Compound	Space group	measured	Theory	Result
YCo2SiP	I4mm	-	r2SCAN	reflectance at a wavelength of 450 nm 38 %; reflectance at a wavelength of 550 nm 38 %; reflectance at a wavelength of 633 nm 38 %; reflectance at a wavelength of 650 nm 40 %
CaLaO2(O2)	Cm, no. 8	-	HSE06	calculated Eg 1.68 eV
chalcopyrite zinc tin antimonide	-	band gap 0.4 eV (chalcopyrite, 298 K)	r2SCAN	r²SCAN bandgap excluding SOC 0.26 eV
BaAl4Te7	Pmn2_1, no. 31	-	r²SCAN+rVV10	main component Vzz of the EFG tensor at Ba -2.78 ×10²¹ V/m²; ηQ(Ba) 0.69; modulus of the barium nuclear quadrupole coupling e²Qq/h 15.9 MHz; position of the highest-frequency peak in the barium NQR spectrum 8.54 MHz
FrFeCr2O8	P-3	-	r²SCAN+U	me* 3.00 mₑ
BaAg2NiF6	P21/c	-	r²SCAN+U	elastic shear modulus 11.8 GPa; Young modulus 33.3 GPa; Poisson coefficient 0.42; mass per unit volume 5.72 g/cm3; B 64.2 GPa; universal anisotropy index A^U 6.3
Nb2Te	C2/m, no. 12	-	r2SCAN	C46 -0.3 GPa
AcAgCr2O8	P-3m1, no. 164	-	r2SCAN	calculated minimum vertical band gap in the presence of SOC 1.93 eV